Calculated properties

Ga7P2As2Sb3 [P1], Zn-for-Ga substitution (ZnGa) (next to 4 Sb), site fraction 1/14; r2SCAN meta-GGA; calculated E_LUMO − E_HOMO 0.000 eV